Computed values

GeSi3 (#25), at 4 GPa by HSE06 -> calculated direct band gap 1.139 eV